Task: estimate the r2SCAN meta-GGA result for HgBO2 in C2/c.
Answer: magnetization M 0.00 μ_B/atom

Q: What does r2SCAN meta-GGA give for Ag3GeO4 in P-43n?
A: The crystal density is 6.98 g/cm3, the formation energy ΔEcp relative to the most competing phases is 21 meV/atom, the cohesive energy per atom is 3.74 eV atom⁻¹ and the Fermi-level density of states is 0.34 per eV per atom.

Q: What does HSE06 hybrid DFT give for Li5CuAs2 in Pmma?
A: The computed bandgap energy is 0.35 eV.

Q: What does r2SCAN+U give for K2Ti4F13 in Fmmm?
A: The crystal density is 3.26 g/cm3, the formation energy ΔEcp relative to the most competing phases is 56 meV/atom and the Fermi-level density of states is 0.14 per eV per atom.